Simulation summary

LDA predicts that a freestanding sheet of HfSSe in P3m1 (2-layer slab) has a cleavage energy E_cl of 0.21 J m-2.
PET-MAD-S 1.6+D3(BJ) (machine-learned potential) predicts that a sheet of GaS in P-6m2 (3 layers) has a cleavage energy E_cl of 0.31 J m-2.
PBE+D3(BJ) gives a sheet of Al2PCl in Pmn21 (2 layers) a cleavage energy E_cl of 0.15 J m-2.
PET-MAD-S 1.6+D3(BJ) (machine-learned potential) gives a freestanding sheet of Mo₂SSe₃ in P2/m (3-layer slab) a cleavage energy E_cl of 0.45 J m-2.
PBE+D3(BJ) predicts that a freestanding sheet of Bi₃SbTe₆ in Pm (2-layer slab) has a cleavage energy E_cl of 0.43 J m-2.
PET-MAD-S 1.6+D3(BJ) (machine-learned potential) gives a freestanding sheet of In₂SeS in R3m (3-layer slab) a cleavage energy E_cl of 0.31 J m-2.
PBE+D3(BJ) gives a freestanding sheet of PtSnZr₂S₈ in C2/m (thickness 1 layer) a cleavage energy E_cl of 0.41 J m-2.
PBE+D3(BJ) gives a freestanding sheet of NbW₂S₄Se₂ in Cm (thickness 1 layer) a cleavage energy E_cl of 0.59 J m-2.
PBE+D3(BJ) gives a sheet of Tl2O in R-3m (1 layer) a cleavage energy E_cl of 0.40 J m-2.
PBE+D3(BJ) predicts that a sheet of SrPbBr2I2 in C2/m (2 layers) has a cleavage energy E_cl of 0.16 J m-2.
LDA gives a freestanding sheet of 1T-TiSe₂ (2-layer slab) a cleavage energy E_cl of 0.31 J m-2.
PBE+D3(BJ) predicts that a freestanding sheet of Sn₃SSe₅ in Cm (thickness 1 layer) has a cleavage energy E_cl of 0.36 J m-2.
PBE+D3(BJ) gives a freestanding sheet of ZnSnSe₂ in R3m (2-layer slab) a cleavage energy E_cl of 0.40 J m-2.
PBE+D3(BJ) predicts that a freestanding sheet of WNbS₂Se₂ in Cm (4-layer slab) has a cleavage energy E_cl of 0.70 J m-2.
PBE+D3(BJ) predicts that a freestanding sheet of BiSbGa₂Te₆ in Pm (thickness 1 layer) has a cleavage energy E_cl of 0.36 J m-2.
PBE+D3(BJ) gives a freestanding sheet of Sb₂Se₃ in Pnma (3-layer slab) a cleavage energy E_cl of 0.55 J m-2.
PBE+D3(BJ) gives a freestanding sheet of In₃Te₄ in R3̄m (2-layer slab) a cleavage energy E_cl of 0.46 J m-2.
rVV10 gives a freestanding sheet of YBr in P3̄m1 (3-layer slab) a cleavage energy E_cl of 0.30 J m-2.
r²SCAN+rVV10 gives a freestanding sheet of BiLiCl₂Br₂ in Cmmm (5-layer slab) a cleavage energy E_cl of 0.24 J m-2.
r²SCAN+rVV10 gives a freestanding sheet of theophrastite (H₂NiO₂) (thickness 1 layer) a cleavage energy E_cl of 0.69 J m-2.
PBE+D3(BJ) gives a freestanding sheet of Sb₄S₃Te₃ in Cm (3-layer slab) a cleavage energy E_cl of 0.54 J m-2.
r²SCAN+D3(BJ) gives a freestanding sheet of ZrHfS₄ in C2/m (thickness 1 layer) a cleavage energy E_cl of 0.33 J m-2.
optB88-vdW gives a freestanding sheet of SnHfS₂Se₂ in Pm (thickness 1 layer) a cleavage energy E_cl of 0.37 J m-2.
LDA predicts that a freestanding sheet of VWS₄ in Pmmn (thickness 1 layer) (remark: doubtful: it includes the strain energy of another functional's geometry) has a cleavage energy E_cl of 0.27 J m-2.